DFT results

| compound | symmetry | case | theory | Bader charge of O (ground state) [e] | change in the Bader charge of O (from the perfect crystal) [e] |
|---|---|---|---|---|---|
| α-quartz SiO2 | P3221 | Ge on Si's site next to Sn on Si's site, charge 0, atom: O with 1 Ge at 1.74 Å and 1 Sn at 1.92 Å, 1.7 Å from the defect | r²SCAN | -1.25 | 0.38 |